DFT results

## aqueous [CrCl2(OH)(H2O)3] complex, octahedrally coordinated, quartet spin state
ωB97M-V/SMD//B3LYP-D4 with 12 explicit outer waters results
total IAO charge of the explicit outer hydration shell: 0.19 e

## [PbF2(OH)]- (solvent: water), trigonal pyramid, spin singlet
ωB97M-V/SMD//B3LYP-D4 with 12 explicit outer waters results
total IAO charge of the explicit outer hydration shell: -0.47 e